{"compound": "H interstitial defect in the vicinity of the monoclinic HfO2(001)/a-SiO2 interface", "system": "d = 0.5 Å from interface 2 into a-SiO2, bonding: 1 O (q = +1), 2 Hf (q = -1)", "method": "HSE06", "remark": "one site in one model; this method missed its lab check", "Fermi level above the monoclinic HfO2 VBM at which charge states +1 and -1 have equal formation energy [eV]": 4.17, "E_CBM(monoclinic HfO2) − ε(+1/-1) [eV]": 1.51, "(+1/-1) charge transition level above the VBM of amorphous SiO2 [eV]": 4.78, "Ec − E(+1/-1), amorphous SiO2 [eV]": 2.69}